compound & space group & theory & remark & total-energy difference E − E(ordered Pm) [meV per atom] \\
\hline
ordered MoS$_{0.5}$Se$_{1.5}$ & P1, No. 1 & PET-OMat-S (machine-learned potential) & doubtful: it includes the strain energy of another functional's geometry & 13.56 \\